| Formula | System | Theory | Remark | ¹⁷O NMR quadrupolar coupling parameter C_Q [MHz] | EFG asymmetry parameter η |
|---|---|---|---|---|---|
| amorphous InGaZnO4 of low density (5.53 g/cm³) | O atom (bonded to 1 In and 2 Ga; 3.50 Å from the defect) at an O vacancy holding one H (charge +1; as H on metal; the missing O was bonded to 2 In and 1 Ga; nearest metals In at 2.1 Å, In at 2.2 Å, Ga at 2.9 Å, Zn at 3.8 Å and Zn at 4.1 Å) | r2SCAN meta-GGA | such values missed their lab check; a learned potential made the glass | 4.27 | 0.66 |